Computed values

| crystal | case | theory | remark | fluorine 1s electron binding energy below the Fermi level after calibration against a single experimental peak [eV] |
|---|---|---|---|---|
| bare C54-TiSi2(001) | F atom (bonded to B, and to Ti of the surface; one of 2 alike) of intact adsorbed BF3, coverage 0.64 per nm² | PBEsol ΔSCF on r²SCAN+rVV10 geometries | its lab check passed, but had no case like this; the thin slab distorts; the surface is metastable, as it has a lower form | 686.17 |